Simulation summary

| formula | symmetry | system | theory | remark | result |
|---|---|---|---|---|---|
| Ge2 Ni1 Sr2 | C2/m | neutral Sr vacancy (V_Sr) (8-fold site), vs. pure elements, 30 atoms/cell | DFT (LDA) | doubtful: it includes the strain energy of another functional's geometry | energy of formation 2.71 eV |
| C3 Cu2 S3 | P-1 | substitutional Al impurity at the C site (Al_C) (site 1 of 3), site fraction 1/12 | DFT (r2SCAN) | - | density of states within about 0.4 eV of the Fermi energy 0.234 states/eV per atom |